Computed values

r2SCAN+D3(BJ)-ATM predicts that ScAgF₄ in P4/mmm has an effective mass of electrons of 0.64 m0.
GW (G0W0 from HSE06) gives NaGaIn₂Cl₆ in R3̄ a calculated energy gap of 4.9 eV.